DFT results

| Compound | Space group | System | Functional | Workfunction [eV] |
|---|---|---|---|---|
| (100)-oriented orthorhombic Pd-Au-Cu compound Pd3Au3Cu2 surface | No. 71 | slab thickness = 9.8 Å | HSE12 | 5.0 |
| gold tin arsenide (AuSnAs) | - | (11-20)-oriented film, film thickness ~8 Å, plane indexed on the ordered lattice, Ag replacing the outermost Au atoms | PBEsol | 4.4 |
| Nb-W compound NbW | - | (111)-oriented film, ca. 7 Å thick, outermost niobium exchanged for tantalum | AM05 | 3.1 |
| Sc3CoAl3Sn2 | P-62m | (10-10) surface, 12.0 Å film | r2SCAN+rVV10 | 3.9 |